According to PBEsol, rock-salt LaSe (+1% biaxial strain in the (001) plane) has a ρ_0λ within the basal plane of 12.16 10⁻¹⁶ Ω m², a ρλ along the c-axis of 11.51 10⁻¹⁶ Ω m², a strain-induced change in total energy of 3.444 meV atom⁻¹ and a half-trace of the in-plane stress tensor (compression negative) of 1.955 GPa.
At the PBEsol level, TiRuCN [#156] (on the lattice of TiHfCN) shows a ρ_0λ within the basal plane of 9.491 10⁻¹⁶ Ω m² and a ρλ along the c-axis of 10.59 10⁻¹⁶ Ω m².
At the r²SCAN level, PtAl2 [#164] shows a ρ_0λ within the basal plane of 11.76 10⁻¹⁶ Ω m² and a ρλ along the c-axis of 9.139 10⁻¹⁶ Ω m².
At the PBE level, hcp Ag (-0.5% biaxial strain in the (0001) plane) shows a ρ_0λ within the basal plane of 8.423 10⁻¹⁶ Ω m², a ρλ along the c-axis of 8.994 10⁻¹⁶ Ω m² and a half-trace of the in-plane stress tensor (compression negative) of -0.839 GPa.
According to PBEsol, L12 MgAg3 (-1.6% biaxial strain in the (001) plane) has a ρ_0λ within the basal plane of 8.624 10⁻¹⁶ Ω m², a ρλ along the c-axis of 8.124 10⁻¹⁶ Ω m² and a half-trace of the in-plane stress tensor (compression negative) of -1.152 GPa.
According to PBE, B2 AuZn [#221] (+1% uniaxial strain along [111], other dimensions held) has a ρ_0λ within the basal plane of 8.516 10⁻¹⁶ Ω m², a ρλ along the c-axis of 8.215 10⁻¹⁶ Ω m², a strain-induced change in total energy of 1.162 meV atom⁻¹ and a uniaxial normal stress (compression negative) of 2.236 GPa.
According to optB86b-vdW, rock-salt HfN [#225] (+3% uniaxial strain along [001]) has a ρ_0λ within the basal plane of 6.514 10⁻¹⁶ Ω m², a ρλ along the c-axis of 7.028 10⁻¹⁶ Ω m², a strain-induced change in total energy of 16.69 meV atom⁻¹ and a uniaxial normal stress (compression negative) of 15.04 GPa.
At the PBE level, Ti2C [R-3m] shows a ρ_0λ within the basal plane of 10.48 10⁻¹⁶ Ω m² and a ρλ along the c-axis of 19.72 10⁻¹⁶ Ω m².
At the PBEsol level, TaVN [P4/nmm] shows a ρ_0λ within the basal plane of 8.757 10⁻¹⁶ Ω m², a ρλ along the c-axis of 25.56 10⁻¹⁶ Ω m², a Poisson's ratio (Voigt–Reuss–Hill average) of 0.267, a polycrystalline longitudinal sound velocity of 6.606 km/s, a transverse sound velocity v_t of the polycrystalline aggregate of 3.726 km/s and a Debye temperature (elastic) of 549.0 K.
At the PBEsol level, ordered Ta0.5Nb0.5C [#187] shows a ρ_0λ within the basal plane of 11.03 10⁻¹⁶ Ω m² and a ρλ along the c-axis of 5.779 10⁻¹⁶ Ω m².
At the PBEsol level, ZrMoGe2 [#166] (on the lattice of ZrTaGe2) shows a ρ_0λ within the basal plane of 14.09 10⁻¹⁶ Ω m² and a ρλ along the c-axis of 32.27 10⁻¹⁶ Ω m².
According to PBEsol, WMo2 [#139] has a ρ_0λ within the basal plane of 6.788 10⁻¹⁶ Ω m² and a ρλ along the c-axis of 6.463 10⁻¹⁶ Ω m².
At the r²SCAN level, rock-salt TiN (+3.6% uniaxial strain along [001]) shows a ρ_0λ within the basal plane of 5.928 10⁻¹⁶ Ω m², a ρλ along the c-axis of 6.289 10⁻¹⁶ Ω m², a strain-induced change in total energy of 19.77 meV atom⁻¹ and a uniaxial normal stress (compression negative) of 16.74 GPa.
At the PBEsol level, kotulskite (PdTe) [#194] (-2.4% uniaxial strain along [0001]) shows a ρ_0λ within the basal plane of 11.31 10⁻¹⁶ Ω m², a ρλ along the c-axis of 6.820 10⁻¹⁶ Ω m², a strain-induced change in total energy of 4.864 meV atom⁻¹ and a uniaxial normal stress (compression negative) of -3.096 GPa.
At the r²SCAN level, hcp Hf [P63/mmc] shows a ρ_0λ within the basal plane of 15.21 10⁻¹⁶ Ω m² and a ρλ along the c-axis of 12.31 10⁻¹⁶ Ω m².
At the PBEsol level, TaWMo [#156] shows a ρ_0λ within the basal plane of 8.693 10⁻¹⁶ Ω m² and a ρλ along the c-axis of 7.787 10⁻¹⁶ Ω m².